DFT results

vacancy-ordered double perovskite cesium hexachlorostannate(IV) by DFT (PBEsol) → static permittivity 6.2
ScInAl<sub>2</sub>N<sub>4</sub> (Pm) by DFT (PBEsol) → static permittivity 11.5